LuScVFe3(110) [#198] was studied in r2SCAN meta-GGA, where its surface energy equals 2.01 J/m².
Y3Fe2Si3 [#63] was studied in r2SCAN meta-GGA, where its bulk modulus equals 93 GPa.